Computed values

formula, space group, system, theory, remark, result
Na3AlF6, "P2_1/c, #14", "Pb_Al center, sublattice concentration 1/4", r2SCAN, doubtful: two programs disagree under PBEsol, substitution energy 8.11 eV
BSF, P21/m, "Br substituting for S, 1 in 16", HSE06+D3(BJ), "doubtful: the k-mesh, or the interpolation on it, may be too coarse", calculated largest spacing between adjacent energy levels near the Fermi level 3.868 eV